formula  system  theory  remark  result
an O vacancy with added N near the interface of amorphous Al2O3 on amorphous In3GaZn2O8  6.7 Å into the amorphous In3GaZn2O8 from interface 2  HISS  one site in one model; a metastable level in HSE06; the glass itself may hold the carrier; includes a wider rearrangement of the stack; an unsure charge correction; the same calculation in HSE06 missed its lab check  (+4/+3) charge transition level above the VBM of amorphous In<sub>3</sub>GaZn<sub>2</sub>O<sub>8</sub> 2.27 eV
O vacancy with 2 neighboring O replaced by 2 N, near the a-HfO<sub>2</sub>/a-In<sub>3</sub>GaZn<sub>2</sub>O<sub>8</sub> interface  0.5 Å into the a-In<sub>3</sub>GaZn<sub>2</sub>O<sub>8</sub> from interface 1  HISS  one site in one model; a metastable level in HSE06; the glass itself may hold the carrier; a nearby site is lower; a lower state of another sort isn't counted; the defect moves or rebonds away from this site; includes a wider rearrangement of the stack; the same calculation in HSE06 missed its lab check  (+2/+1) charge transition level above the VBM of amorphous In<sub>3</sub>GaZn<sub>2</sub>O<sub>8</sub> 2.28 eV